Simulation summary

compound	space group	system	functional	remark	surface energy per unit area [J m⁻²]
Cr₃Co	Cmcm	(001) facet, film thickness 8.0 Å	DFT (PBEsol)	doubtful	3.22
Nb₂Co	I4/mcm	(101) facet, film thickness 3.8 Å	DFT (r2SCAN)	-	2.66
SmZn₂Al₂	I4/mmm	(100) facet, film thickness 6.2 Å	SevenNet-l3i5 (machine-learned potential)	not the ground state	1.05
SrTiO3	P21/m	(010) surface, 5.8 Å film	DFT (r2SCAN)	-	0.89
Na₃CrO₄	I4̄2m	(100) facet, film thickness 5.0 Å	DFT (r2SCAN)	-	0.68
MnAl2Ge	Cmcm	(001) surface, 11.8 Å film	HSE12	doubtful: it includes the strain energy of another functional's geometry	1.25
MgTiIrAl	F4̄3m	(110) facet, film thickness 13.1 Å	WC	doubtful: it includes the strain energy of another functional's geometry	1.92
Ba₂Au₂SnAs	P6̄m2	(112̄0) facet, film thickness 9.2 Å	DFT (PBEsol)	-	0.72